{"compound": "Cu", "space_group": "Fm-3m, no. 225", "method": "PBEsol on rescaled r²SCAN geometries", "bulk density of states at the Fermi energy [states/(eV atom)]": 0.295}